DFT results

DFT-r2SCAN run on Sr2ZnO3 (space group Pnma) finished: vib. free energy (50 K) = 48 meV atom⁻¹, vib. free energy (100 K) = 46 meV atom⁻¹, vib. free energy (200 K) = 33 meV atom⁻¹, vib. free energy (298 K) = 12 meV atom⁻¹, vib. free energy (600 K) = -94 meV atom⁻¹, vib. free energy (1000 K) = -293 meV atom⁻¹
DFT-r2SCAN run on Mo2HoKO8 (space group Pbcn) finished: vib. free energy (50 K) = 67 meV atom⁻¹, vib. free energy (100 K) = 65 meV atom⁻¹, vib. free energy (200 K) = 53 meV atom⁻¹, vib. free energy (298 K) = 33 meV atom⁻¹, vib. free energy (600 K) = -64 meV atom⁻¹, vib. free energy (1000 K) = -246 meV atom⁻¹
r²SCAN+rVV10 run on MgCa5Te6 (space group C2/m) finished: vib. free energy (50 K) = 23 meV atom⁻¹, vib. free energy (100 K) = 17 meV atom⁻¹, vib. free energy (200 K) = -8 meV atom⁻¹, vib. free energy (298 K) = -44 meV atom⁻¹, vib. free energy (600 K) = -200 meV atom⁻¹, vib. free energy (1000 K) = -466 meV atom⁻¹
r²SCAN+rVV10 run on BiAs2S4 (space group P1) finished: vib. free energy (50 K) = 32 meV atom⁻¹, vib. free energy (100 K) = 27 meV atom⁻¹, vib. free energy (200 K) = 5 meV atom⁻¹, vib. free energy (298 K) = -27 meV atom⁻¹, vib. free energy (600 K) = -167 meV atom⁻¹, vib. free energy (1000 K) = -412 meV atom⁻¹